{"compound": "FeNi", "space_group": "P4/nmm", "system": "(100)-oriented surface, 6.2 Å film", "method": "EAM (force field)", "surface formation energy [J m⁻²]": 1.97}
{"compound": "CoSe", "space_group": "P63/mmc", "system": "(11-20)-oriented surface, 8.9 Å film", "method": "DFT (PBE)", "remark": "doubtful: it includes the strain energy of another functional's geometry", "surface formation energy [J m⁻²]": 0.41}